Calculated properties

[PBEsol] ordered Sr₁.₅Ca₀.₅Zn (P4mm), (110) facet, 5.4 Å thick layer: density of states within about 0.2 eV of the Fermi level = 1.131 states/eV per atom